First-principles data

Task: estimate the PBEsol result for Ba2BeN2 (I4/mmm) (-1.5% uniaxial strain along [100]).
Answer: lowest optical phonon at the zone centre (negative if imaginary) 64.38 cm⁻¹

Task: estimate the r2SCAN result for the Hf-Mn-Fe compound Hf2Mn3Fe (R-3m, No. 166) (uniaxial strain ε = +2% along [0001]) (remark: doubtful).
Answer: lowest optical phonon at the zone centre (negative if imaginary) 149.8 cm⁻¹

Task: estimate the PBEsol result for CsO (cesium oxide) (Cmce, No. 64) (uniaxial strain ε = +1.5% along [010]).
Answer: lowest optical phonon at the zone centre (negative if imaginary) 35.08 cm⁻¹, mean electronic relative permittivity 3.377 and long-wavelength refractive index (mean over directions) 1.838

Task: estimate the r2SCAN result for Al3BN4 (P-43m, No. 215) (pressure: 6 GPa).
Answer: lowest optical phonon at the zone centre (negative if imaginary) 351.6 cm⁻¹, mean electronic relative permittivity 4.454, long-wavelength refractive index (mean over directions) 2.111 and birefringence (extraordinary less ordinary index) 0.000